Calculated properties

## rhombohedral Pb2Sn2S3Se in R-3m, #166
LAK results
remark: doubtful
average electron effective mass: 0.15 m_0

## trigonal IrAgCu2Al4 in P3m1, #156, point defect Al(Cu)⁰ (13-fold site), 32 atoms per supercell
HSE06 hybrid DFT results
density of states N(E) averaged over approximately EF ± 0.4 eV: 0.194 states/eV per atom

## rhombohedral CaLa2P(11-20) surface in R-3m, #166, 8.0 Å thick
DFT (PBEsol) results
density of states N(E) averaged over approximately EF ± 0.2 eV: 1.362 states/eV per atom

## Hf2Zr3Ti5Zn10 in I4mm
BEEF-vdW results
calculated Eg: 0.00 eV

## orthorhombic Hf2ZrN in Cmmm, #65
r²SCAN+SOC results
volume: 17.6 Å³ per atom

## orthorhombic Sc5Sb2As2S in Imm2, #44
DFT (PBEsol) results
density of states N(E) averaged over approximately EF ± 0.4 eV: 0.269 states/eV per atom
formation energy referenced to the Immm phases of Sc5As4S and Sc5Sb4S: 33.91 meV/atom

## monoclinic TaNbMoAl9 in Cm, #8, point defect Nb(Al)⁰ (next to 8 Al, 2 Mo and 2 Ta), 36 atoms per supercell
DFT (PBEsol) results
density of states N(E) averaged over approximately EF ± 0.4 eV: 0.315 states/eV per atom
total magnetic moment per cell: 0.000 μ_B
largest on-site spin moment: 0.000 μ_B

## rhombohedral CaIrGaAl(11-20) surface in R3m, #160, 17.1 Å thick
DFT-LDA results
remark: doubtful: it includes the strain energy of another functional's geometry
specific surface energy: 1.44 J m-2